DFT results

Compound & Space group & Functional & Energy of mixing ΔE_mix (reference states: TaRh2Al and TaPd2Al, both in space group P4/mmm) [meV per atom] \\
\hline
Ta2PdRh3Al2 & I4mm & RPA@r2SCAN & -16.59 \\